HfZrAu2Ge4 in P4mm, Al_Ge (next to 4 Au and 4 Hf), 1 of 16 replaced | vdW-DF3-opt1 | density of states within about 0.4 eV of the Fermi level: 0.429 states/eV per atom
Y4Co2Ni6SiGe7 in I-42m | DFT-PBEsol | density of states within about 0.4 eV of the Fermi level: 0.546 states/eV per atom | spin polarisation near the Fermi level: 0.93 % | largest spin moment on one atom: 0.596 μB | energy of mixing from Y2CoNi3Ge4 and Y2CoNi3Si4 in the P-4m2 structure: 0.637 meV/atom
HfVPd3Te10 in P1, neutral Vac_Te (site 5 of 10), 30-atom simulation cell | DFT-PBEsol | density of states within about 0.4 eV of the Fermi level: 0.520 states/eV per atom | spin polarisation near the Fermi level: 10.59 % | net spin moment of the cell: 1.21 μB | largest spin moment on one atom: 0.863 μB
Ti8Si2C3N3 in P-3m1, Sn_Si, 25% Sn-doped | DFT-PBEsol | density of states within about 0.4 eV of the Fermi level: 0.326 states/eV per atom
HfPt5Pb2 in I4/mmm | hybrid DFT (HSE06) | density of states within about 0.4 eV of the Fermi level: 0.391 states/eV per atom | shear modulus (Hill average): 33.99 GPa | Young's modulus (Hill average): 95.41 GPa | highest zone-centre vibration of the computed cell: 192.5 cm⁻¹ | Poisson's ratio (Hill average): 0.404 | longitudinal speed of sound in a polycrystal: 3.424 km/s
PtGaGe in F-43m, Cu_Pt, 1 of 8 replaced | hybrid DFT (HSE06) | density of states within about 0.4 eV of the Fermi level: 0.246 states/eV per atom
Y2Rh5P2 in P4/mmm, Se_P, 1 of 8 replaced | rev-vdW-DF2 | density of states within about 0.4 eV of the Fermi level: 0.466 states/eV per atom
hcp aluminum | HSE03 | density of states within about 0.4 eV of the Fermi level: 0.396 states/eV per atom
Lu5Si3O in Fmmm, neutral V_Lu (17-fold site), 36-atom simulation cell | DFT (r2SCAN) | density of states within about 0.4 eV of the Fermi level: 0.419 states/eV per atom
Hf2ZrC2N in P3m1, B_C (next to 6 Hf), 12.5% B-doped | MGGAC | density of states within about 0.4 eV of the Fermi level: 0.156 states/eV per atom
HfTa3V4C8 in Pm, neutral Hf_Ta (site 1 of 3), 32-atom simulation cell | r²SCAN+SOC | density of states within about 0.4 eV of the Fermi level: 0.400 states/eV per atom
Ba2AgCu3As4 in P-4m2 | DFT-PBEsol | density of states within about 0.4 eV of the Fermi level: 0.358 states/eV per atom
CuNiIrS4 in Imma, Rh_Ir, 1 of 4 replaced | r²SCAN+SOC | density of states within about 0.4 eV of the Fermi level: 0.453 states/eV per atom
Ba2CuGa7 in P4mm, neutral V_Ba (next to 4 Cu and 12 Ga), 30-atom simulation cell | DFT (r2SCAN) | density of states within about 0.4 eV of the Fermi level: 0.371 states/eV per atom
HfZrMoRh in F-43m | SCAN+rVV10 | density of states within about 0.4 eV of the Fermi level: 0.801 states/eV per atom
K2PdNiH6 in P-3m1, neutral K_i, 30-atom simulation cell | r²SCAN+rVV10 | density of states within about 0.4 eV of the Fermi level: 0.119 states/eV per atom
GaFeN2 in P-4m2 | rSCAN (remark: doubtful: a missing or small moment may come from starting with too little spin, or none) | density of states within about 0.4 eV of the Fermi level: 0.479 states/eV per atom
TiNiGe in P-62m, Zn_Ni, 11.1% Zn-doped | DFT-PBEsol (remark: doubtful: the average over energy may be far from the value at the Fermi level itself, and can even change the other way) | density of states within about 0.4 eV of the Fermi level: 0.684 states/eV per atom
YPt3P in I4mm | WC | density of states within about 0.4 eV of the Fermi level: 0.413 states/eV per atom
CrCo2Ga in P4/mmm, neutral Cr vacancy, 32-atom cell | DFT-PBEsol | density of states within about 0.4 eV of the Fermi level: 0.954 states/eV per atom
Ti8C2N in C2/m | OFR2 | density of states within about 0.4 eV of the Fermi level: 0.861 states/eV per atom
Sc5BiSe4 in Immm, neutral V_Se (site 2 of 2), 30-atom simulation cell | hybrid DFT (HSE06) | density of states within about 0.4 eV of the Fermi level: 0.468 states/eV per atom
RuCoNi6Si8 in Pm, Ge substituting for Si (site 7 of 8), 1 in 16 | DFT (r2SCAN) | density of states within about 0.4 eV of the Fermi level: 0.277 states/eV per atom
Y3Rh2AuIn3 in P-62m, Cd_In, 16.7% Cd-doped | DFT (r2SCAN) | density of states within about 0.4 eV of the Fermi level: 0.572 states/eV per atom